Computed values

ωB97M-V/C-PCM//B3LYP-D4 gives the aqueous cleavage of the Si-O bond of Si(OSi(OH)3)2F-OSi(OH)3 (a cluster model of SiO2) by water (3 further explicit waters, in pure water, associative path) (remark: this method missed its lab check) a ΔG$_{RC}$ relative to isolated reactants (T = 25 °C) of -0.8 kJ mol⁻¹, a ΔG for forming the first intermediate, an adduct, from the separate reactants at 25 °C of 50.0 kJ mol⁻¹, a ΔG of TS2 vs. separated reactants (H transfer, 25 °C) of 63.7 kJ mol⁻¹, a relative Gibbs energy of the adduct INT2 (25 °C, separated reactants as zero) of 60.5 kJ mol⁻¹, a ΔG(separated reactants → H-transfer TS3) at 25 °C of 57.0 kJ mol⁻¹ and a G$_{rel}$ of the 3rd intermediate (adduct, T = 25 °C, zero at isolated reactants) of 49.9 kJ mol⁻¹. DFT-PBEsol gives a-Pt$_{2}$Al$_{3}$ (melt-quenched) (remark: a learned potential made the glass) a mass per unit volume of 9.98 g/cm^3 and a volume change from the P-3m1 crystal with as many atoms (uncertain by 0.5 points or more) of -1.2 %. r2SCAN+rVV10 predicts that one Zn atom on a free-standing 1H-MoSe$_{2}$ monolayer with a top-bottom Se vacancy pair at the closest possible separation (where it lands, in a periodic sheet of 79 atoms) has a highest occupied molecular orbital (HOMO) energy with respect to the vacuum on the atom's side of the sheet of -4.99 eV and a lowest unoccupied molecular orbital (LUMO) energy with respect to the vacuum on the atom's side of the sheet of -4.35 eV. rev-vdW-DF2 predicts that the reaction CH3C(C)C(CH)CH2* + O* → CH3C(C)C(C)CH2* + OH* on Ru(10-15) has a C-H separation at the saddle point for the dissociating bond of 1.34 angstrom, a length of the forming H-O bond in the transition state of 1.36 angstrom, a magnitude of the imaginary vibrational wavenumber at the saddle point, slab kept rigid of 1373 1/cm, a Q$_{ads}$^TS (Bader, net) of -1.64 e and a zero-point energy correction to the forward activation energy of -0.05 eV.